Computed values

With transition-state theory on rev-vdW-DF2//r²SCAN+rVV10, we obtain for the etch step (*Si)GeCl3 → *SiCl + GeCl2(g) (GeCl2 leaving; once the site has reacted with 2 HCl) on Cl-terminated Si₀.₅Ge₀.₅(100)-(2×1) with one Cl per dimer atom (Ge site with initial bond lengths Ge–Cl 2.15, 2.16, 2.16 Å and Ge–Si 2.45 Å, 2.16 and 2.45 Å bonds cleaved, 1.22 nm² cell) (remark: r2SCAN+rVV10 missed its lab check on barriers; includes the strain of a crowded layer; one random arrangement of the alloy) a common logarithm of the barrier-crossing rate coefficient in s⁻¹ at 25 °C of 2.4, a common logarithm of the barrier-crossing rate coefficient in s⁻¹ at 250 °C of 6.9 and a common logarithm of the barrier-crossing rate coefficient in s⁻¹ at 600 °C of 9.4.
With transition-state theory on HSE06-D3(BJ)//r²SCAN+rVV10, we obtain for the reaction SiH3CH3(g) → SiH2CH3* + H* (dissociative adsorption) at neighbouring atoms of two dimers in one row (bare Si and bare Si) on otherwise H-saturated Si(001)(2×1) (periodic surface cell, 2.36 nm²) (remark: r2SCAN+rVV10 missed its lab check on barriers) a log10 of the rate coefficient in s⁻¹ for crossing the barrier out of the adsorbed state at 800 °C of 11.7 and a log10 of the rate coefficient in s⁻¹ for crossing the barrier out of the adsorbed state at 1000 °C of 11.8.
Calculations on the reaction O-TaCl4* + SiH4 → O-TaHCl3* + SiH3Cl (ligand swap with a co-reactant; following O-H* + TaCl5 → O-TaCl4* + HCl; the grafted Ta is bonded to one O and one OH of the surface) on hydroxylated (101) surface of α-cristobalite SiO₂, 4.9 OH nm⁻², all single silanols (periodic surface cell, 1.63 nm²) with transition-state theory on ωB97M-V//r²SCAN+rVV10 (remark: not checked against measurements) yield a log10 of the rate coefficient in s⁻¹ for crossing the barrier out of the adsorbed state at 300 °C of 2.0 and a log10 of the rate coefficient in s⁻¹ for crossing the barrier out of the adsorbed state at 400 °C of 3.5.